ordered In0.4Al0.6N in R3m, no. 160, +2% biaxial strain in the (0001) plane | PBEsol | volume per atom 13 Å³/atom
AgAu5In in Cm, no. 8 | vdW-DF2 | volume per atom 21 Å³/atom